DFT results

Compound & Space group & System & Theory & Remark & Result \\
\hline
monoclinic HfO2 & P21/c & N on O's site next to Y on Hf's site, in its lowest form at each charge & DD-r²SCAN & not checked against measurements & charge-state +4 relaxation volume, Fermi level pinned to the valence band edge 16.5 Å^3; trace of the relaxation volume tensor for q = +4, EF at the CBM 21.5 Å^3; dΔE_f/dε for (001) in-plane biaxial strain (positive in tension), q = +4, εF = 0 at the VBM -199 meV/%; slope of defect formation energy vs. tensile strain, uniaxial stress along [100], charge +4, Fermi level at the valence band edge -39 meV/% \\
4H-SiC & P6₃mc & beryllium-boron pair (BeSi–BSi), in its lowest form at each charge & DFT-r2SCAN & not checked against measurements & charge-state -1 relaxation volume, Fermi level pinned to the valence band edge -5.9 Å^3; trace of the relaxation volume tensor for q = -1, EF at the CBM -6.2 Å^3; dΔE_f/dε for (001) in-plane biaxial strain (positive in tension), q = -1, εF = 0 at the VBM 203 meV/%; strain sensitivity of the defect formation energy under [100] uniaxial tensile stress, signed minimum over orientations (q = -1, Fermi level at VBM) 69 meV/%; max ∂E_form/∂ε for [100] uniaxial stress, tension positive, maximum taken over orientations, charge state q = -1, εF = VBM 101 meV/% \\